DFT results

- BaGeSn (space group Pnma): DFT-r2SCAN energy above the convex hull of competing phases 41 meV/atom
- ZrNb2C3 (space group P4/nmm): DFT-r2SCAN energy above the convex hull of competing phases 37 meV/atom
- CdMgS₂ (space group P3m1): r2SCAN+rVV10 energy above the convex hull of competing phases 29 meV/atom
- Al₅CsMg₆Te₁₄ (space group P1): DFT-r2SCAN energy above the convex hull of competing phases -5 meV/atom
- Ag₃O₅Rb₁₁ (space group R3m): r2SCAN+rVV10 energy above the convex hull of competing phases 67 meV/atom, DOS at the Fermi level 0.12 per eV per atom
- BiTeTh₂ (space group P4/mmm): r2SCAN+rVV10 (remark: with spin-orbit coupling) energy above the convex hull of competing phases 34 meV/atom
- BBe₂CuS₄ (space group I4̄): DFT-HSE06 energy above the convex hull of competing phases 43 meV/atom
- As₆CaSi₄Zn₂ (space group P3): DFT-r2SCAN energy above the convex hull of competing phases 274 meV/atom
- Bi₅La₃Ti (space group P6₃/mcm): DFT-r2SCAN energy above the convex hull of competing phases -1 meV/atom, DOS at the Fermi level 0.33 per eV per atom
- TaW (space group Imma): DFT-r2SCAN energy above the convex hull of competing phases -3 meV/atom, DOS at the Fermi level 0.68 per eV per atom
- Se₂Te (space group R3̄m): r2SCAN+rVV10 energy above the convex hull of competing phases 19 meV/atom
- H₄Li₂Pd (space group Cmce): DFT-r2SCAN energy above the convex hull of competing phases 29 meV/atom, DOS at the Fermi level 0.10 per eV per atom